compound, space group, case, functional, "distance between the slab's top and bottom atomic planes, not counting H [angstrom]", minimum pair distance r_min (H atoms omitted) [angstrom]
(0 0 1)-oriented Ge-III surface, -, "H-passivated thin film, t = 3.6 Å", PBE, 3.985, 2.474
wurtzite SiGe, P63mc, "(10-10) surface, 10.3 Å film, hydrogen-capped", PBE, 7.886, 2.407
(0001)-oriented Sn surface, P6_3/mmc, "H-passivated thin film, t = 3.8 Å", PBE, 0.832, 2.837